First-principles data

DFT-r2SCAN predicts that Zr3Te (space group Amm2) has a mean atomic volume of 24.5 Å³/atom.
r²SCAN+rVV10 predicts that YCuSn (space group P63/mmc) has a calculated bandgap energy of 0.00 eV.
r²SCAN+rVV10 predicts that tetragonal ZrSiO4(100) with a hexagonal La(0001) overlayer (remark: this method failed a lab check: work of separation) has a work of separation W_sep of 1.79 J/m^2.
r²SCAN+rVV10 with HSE06 band edges predicts that the cubic Fe4N(100)/tetragonal ZnSiAs2(100) interface, fit 2 (remark: this method failed a lab check: a barrier's change between two metals on one substrate) has a ΦBn of 1.36 eV and a ΦBp of 0.333 eV.